Calculated properties

When bismuth incorporated on the niobium sublattice (site 1 of 2) in orthorhombic Nb2WMoS8 (#25) (25% Bi doping) is calculated with r2SCAN+D3(BJ), the lattice constant a is 3.314 Å, the cell length b is 12.12 Å, the unit-cell edge length c is 5.806 Å, the ⟨d⟩ from the doped site to its 6 NNs is 2.650 Å and the per-atom volume change ΔV/V_0 is 4.173 %. When a neutral gold antisite on the silver site (next to 8 Ag, 2 Au and 2 Sn) in tetragonal AuAg9InSn (#99) (24-atom supercell) is calculated with r2SCAN, the mean density of states in a window of roughly ±0.4 eV centred on E_F is 0.280 states/eV per atom. We ran PBEsol on monoclinic In5GaAs2PSb3 (#6) and found that its E_form is -0.11 eV/atom. When the (11-20) surface of CdZn4S4Se (R3m) (7.9 Å film) is calculated with PBEsol, the electron affinity is 3.81 eV. When the (101) surface of SrCaF4 (P4/mmm) (12.9 Å film) is calculated with PBE0@PBE, the ionization potential is 9.96 eV. We ran LDA on tetragonal Mo2Co2Ni (#139) (remark: doubtful: it includes the strain energy of another functional's geometry) and found that its E_form is 0.11 eV/atom. When InGaAlAs3 (Imm2) is calculated with PET-OMat-S (machine-learned potential), the lowest zone-center optical phonon frequency (negative if imaginary) is 57.00 1/cm. We ran PBEsol on the (001) surface of cubic sodium tetrathioantimonate (Na3SbS4) (#217) (d_slab = 14.2 Å) and found that its ionization potential is 6.15 eV.